Simulation summary

1. amorphous SiO$_{2}$ with 4.1 OH/nm², dichlorobis(cyclopentadienyl)hafnium adsorbed on a full inhibitor layer of bis(dimethylamino)dimethylsilane (bound by SiMe2(NMe2)2 + H* → SiC4H12N* + C2H7N; 2.1 per nm²), in-plane cell area 1.45 nm²: HSE06-D3(BJ)//r2SCAN+rVV10 (remark: not checked against measurements; one patch of a glass that a learned potential made; the slab has a lower form) ΔE$_{ads}$ for the molecularly adsorbed state (negative = stable) -0.96 eV
2. β-Si3N4(0001) with 6.0 OH and 6.0 NH per nm², HfCl4 adsorbed on a full inhibitor layer of bis(dimethylamino)dimethylsilane (bound by SiMe2(NMe2)2 + H* → SiC4H12N* + C2H7N; 2.0 per nm²), 1.50 nm² cell: ωB97M-V//r2SCAN+rVV10 (remark: not checked against measurements; the slab has a lower form) ΔE$_{ads}$ for the molecularly adsorbed state (negative = stable) -0.96 eV
3. W(110) (clean surface), HfCl4 adsorbed on a full inhibitor layer of hexafluoroacetylacetone (enol) (bound by Hhfac → C5HO2F6* + ½ H2; 2.0 per nm²), in-plane cell area 1.48 nm²: optB88-vdW//r2SCAN+rVV10 (remark: not checked against measurements) ΔE$_{ads}$ for the molecularly adsorbed state (negative = stable) -0.71 eV